Calculated properties

We ran r²SCAN with HSE06 band edges on a substitutional N impurity at the Se site in MgZnSeS (space group R3m) (remark: further charges may be stable) and found that its unpaired electron count at charge 0 is 1 and its unpaired electron count at charge -1 is 0.00.
When the (10-10) facet of NbS (niobium monosulfide) (space group P-6m2) (terminated by Nb over S) is calculated with r2SCAN meta-GGA, the WF is 4.13 eV.